DFT results

Compound  System  Theory  Remark  Energy of the transition state less that on the clean surface, both relative to the gas [eV]
Si3H8* scission to SiH3SiH2SiH2* + H* on Si-terminated IrSi (011) (axis convention b < a < c) precovered by 5.1 F nm⁻²  surface cell area 1.57 nm²  optB88-vdW//rev-vdW-DF2  the same calculation in rev-vdW-DF2 missed its lab check on clean surfaces' barriers; the clean surface's value is doubtful  -0.22